DFT results

Li2SnPbSe3 (Cm)
functional: LDA
energy of mixing from Li2Sn2Se3 and Li2Pb2Se3 in the C2/m structure: -1.290 meV/atom